Ti2Ru4PtAl3 (R3m, No. 160), neutral Pt-on-Ru antisite (PtRu) (site 2 of 4), supercell size: 30 atoms, reference: pure elements
functional: OFR2
remark: doubtful: it includes the strain energy of another functional's geometry
defect formation enthalpy ΔH_f: -0.95 eV

V6MnIn (Pm-3, No. 200), Zn replacing Mn (Zn_Mn), site fraction 1/4
functional: PBEsol
DOS near E_F (about ±0.4 eV): 1.070 states/eV per atom

Cs2AgCl (Cmcm)
functional: PBEsol
formation energy from the elements: -0.94 eV per atom

Lu4S3O4 (Amm2, No. 38)
functional: r2SCAN
hole effective mass m_h* harmonically averaged over directions: 0.785 m₀